- dangling bond of Si3≡Si• type near the Si(001)/HfO<sub>2</sub> interface, 0.6 Å into the Si from interface 1, the upper (001) face of Si against HfO2, total charge 0, reaction: Si-H + NH3 → Si-NH2 + H2: HSE06 (remark: one path at one site in one model; the bonds that change differ from those named; not checked against measurements) energy of the initial state relative to the neutral passivated site alone and NH3 in the gas 1.00 eV, energy of the transition state relative to the neutral passivated site alone and NH3 in the gas 1.33 eV, energy of the final state relative to the neutral passivated site alone and NH3 in the gas 0.83 eV
- a Ge dangling bond (backed by three O) near the interface of GeO2 on Ge(001), 3.7 Å into the amorphous GeO2 from interface 2, total charge 0, reaction: Ge-H + NH3 → Ge-NH2 + H2: r²SCAN (remark: one path at one site in one model; the bonds that change differ from those named; not checked against measurements) energy of the initial state relative to the neutral passivated site alone and NH3 in the gas 0.07 eV
- near-interface Si dangling bond backed by three N, Si<sub>3</sub>N<sub>4</sub> on the polar faces of Al<sub>0.25</sub>Ga<sub>0.75</sub>N, 1.0 Å into the amorphous Si3N4 from interface 2, the N face, (000-1), of Al0.25Ga0.75N against Si3N4, total charge 0, reaction: Si-H + NH3 → Si-NH2 + H2: HISS (remark: one path at one site in one model; not checked against measurements) energy of the initial state relative to the neutral passivated site alone and NH3 in the gas 0.38 eV, energy of the transition state relative to the neutral passivated site alone and NH3 in the gas 2.63 eV, energy of the final state relative to the neutral passivated site alone and NH3 in the gas 1.27 eV
- SiO<sub>2</sub> on Si<sub>0.75</sub>Ge<sub>0.25</sub>(001) strained to the silicon lattice, Si dangling bond (backed by two Si and one Ge, a model of the Pb1 centre) near the interface, 1.0 Å into the Si0.75Ge0.25 from interface 1, total charge 0, reaction: Si-H + NH3 → Si-NH2 + H2: HSE06 (remark: one path at one site in one model; the bonds that change differ from those named; an end point may not be fully relaxed; the path dips below its start; not checked against measurements) energy of the initial state relative to the neutral passivated site alone and NH3 in the gas 0.05 eV